{"formula": "Si", "case": "interstitial W (W_i), uncharged defects, concentration 1×10^20 cm^-3", "xc": "PBEsol (partly with r2SCAN force constants) + T-matrix and Boltzmann transport", "remark": "the same calculation in r2SCAN missed its lab check; from a small supercell, whose images affect the defect strongly", "relative decrease in lattice thermal conductivity κ_L at 300 K [%]": 69, "increase in inverse thermal conductivity at 300 K [m K/kW]": 17}
{"formula": "cyclo[CH(CH2CH3)CH2CH2CH2CH2]* → cyclo[C(CH2CH3)CH2CH2CH2CH2]* + H* on Ni(111)", "xc": "rev-vdW-DF2", "remark": "this method missed its lab check", "energy barrier for the surface reaction from the adsorbed initial state [eV]": 1.01, "transition-state energy relative to the gas-phase reactant [eV]": 0.27}
{"formula": "2H-MoSe2 (P63/mmc) with V on 2% of the Mo sites (3.2×10²⁰ cm⁻³)", "case": "bulk layered crystal, periodic array of neutral dopants, at the undoped r2SCAN+rVV10 lattice, no spin-orbit coupling", "xc": "LAK on r2SCAN+rVV10 geometries", "remark": "the same calculation in HSE06 missed its lab check", "rigid-band m*_opt of the dopant-free host at matched hole concentration [mₑ]": 0.944, "unscreened plasma energy of the undoped host in the rigid-band approximation at the same hole concentration [eV]": 0.687}
{"formula": "Si28B6P4O75 model of BPSG with three B and two P for every 14 Si", "case": "reaction P-O + HF → P-F + H-O of one molecule with one P-O bond, one typical scissile bond of 1.57 Å, first coordination shell of the attacked P: 4 O, of the leaving O: 1 P and 1 Si subtending 134°", "xc": "PBE0-D3(BJ) on r2SCAN+rVV10 geometries", "remark": "not checked against measurements; the glass is a bond-switching model", "reactant complex energy with respect to the isolated molecule and the empty glass [eV]": -0.52}
{"formula": "B in-diffusion at Si-terminated tetragonal MoSi2(112)", "case": "1.2 × 10¹⁴ B atoms/cm², from the preferred adsorption site to the preferred site up to 2.15 Å below the surface", "xc": "rev-vdW-DF2 + harmonic transition-state theory", "remark": "not checked against measurements", "log10 of the rate coefficient in 1/s at 200 °C": 10.9, "log10 of the rate coefficient in 1/s at 300 °C": 11.2, "log10 of the rate coefficient in 1/s at 400 °C": 11.5}
{"formula": "iPrOH adsorbed on amorphous Si3N4 with 4.3 NH2 and 4.3 NH per nm²", "case": "coverage 0.86 × 10¹⁴ cm⁻², molecular state", "xc": "HSE06-D3//r2SCAN+rVV10", "remark": "not checked against measurements; one small patch, and a learned potential made the glass; the surface is metastable, as it has a lower form", "E_ads (negative for stable adsorption) [eV]": -0.87}
{"formula": "ZnInGaO4", "sg": "R3m, no. 160", "case": "substitutional Be on the Zn site (Be_Zn), modeled as ordered, uncharged defect", "xc": "GGA-PBEsol", "Be self-force constant along the softest principal axis [eV/Å²]": 9.2, "middle eigenvalue of the on-site force-constant matrix of Be [eV/Å²]": 9.2, "maximum principal value of the onsite force-constant tensor Φ_ii of the beryllium atom [eV/Å²]": 10.2}
{"formula": "WSi2", "sg": "I4/mmm", "case": "free-standing 1.19 nm thick (101) film, 12 atomic layers, both faces Si-terminated and cut 0.99 Å above the next W layer, 300 K, current along [010]", "xc": "RPBE on rescaled r2SCAN geometries", "remark": "not checked against measurements", "width-normalised ballistic conductance for a chemical potential shift of -0.2 eV [G₀/nm]": 9.23, "width-normalised ballistic conductance for a chemical potential shift of -0.1 eV [G₀/nm]": 8.34, "width-normalised ballistic conductance for a chemical potential shift of +0.1 eV [G₀/nm]": 6.71, "width-normalised ballistic conductance for a chemical potential shift of +0.2 eV [G₀/nm]": 5.20}
{"formula": "polar o-HfO2 (100) (bulk Pmn2_1, free-standing slab, 7 cation layers)", "case": "orientation given in the axes of a 3.4 × 5.1 × 3.8 Å cell, both faces clean", "xc": "HSE06 on r2SCAN+rVV10 geometries", "remark": "not checked against measurements; it may have no barrier to the lower form; only metastable; the k-mesh can miss a band edge", "mean IE of the two faces [eV]": 6.24, "mean electron affinity of the two faces [eV]": 1.71, "calculated energy band gap (counting any surface states) [eV]": 4.52}
{"formula": "gas-phase dissociative ionization e⁻ + Hf(NMe2)3(OH) → Hf(NMe2)3 + OH⁺ + 2 e⁻", "xc": "r2SCAN-D4//ωB97X-D3(BJ)", "remark": "not checked against measurements", "thermochemical threshold at 0 K [eV]": 18.62}
{"formula": "bare Ru(0001)", "case": "ordered monolayer of the alkyne C20H38 (R-C≡CH → RCC* + ½ H2, R = octadecyl), 4.54 molecules per nm², 2 per cell", "xc": "rev-vdW-DF2", "remark": "this kind of calculation missed its lab check; such tilts were far too large", "tail tilt ⟨θ⟩ from the surface normal [degrees]": 38}
{"formula": "unsupported 5-cation-layer ZrO2 (112) slab cleaved from the tetragonal P42/nmc phase", "case": "indices defined for lattice constants 3.6, 3.6, 5.2 Å, nothing adsorbed, not allowed to lower its symmetry", "xc": "r2SCAN+rVV10", "remark": "not checked against measurements; keeps its phase only while its symmetry is held; the k-mesh can miss a band edge", "mean IE of the two faces [eV]": 5.61, "mean electron affinity of the two faces [eV]": 1.80, "calculated energy band gap (counting any surface states) [eV]": 3.81}